Calculated properties

An O atom (bonded to 1 In and 2 Ga; 3.33 Å from the defect) at interstitial H (charge +1; as a hydroxyl; nearest metals Ga at 2.5 Å, Zn at 2.5 Å, Zn at 2.9 Å, In at 3.1 Å and In at 3.4 Å) in reduced-density amorphous InGaZnO4 (ρ = 5.24 g cm⁻³) was studied in r²SCAN (remark: such values missed their lab check; a learned potential made the glass), where its ¹⁷O quadrupolar coupling constant C_Q equals 5.00 MHz and its asymmetry ηQ of the quadrupole coupling tensor equals 0.81.
An O atom (bonded to 3 In; 2.93 Å from the defect) at interstitial H (charge +1; as a hydroxyl; nearest metals In at 2.6 Å, In at 2.6 Å, In at 2.9 Å, In at 3.0 Å and In at 3.2 Å) in In2O3 in the amorphous phase was studied in HSE06 on r²SCAN geometries (remark: such values missed their lab check; a learned potential made the glass), where its ¹⁷O quadrupolar coupling constant C_Q equals 5.24 MHz.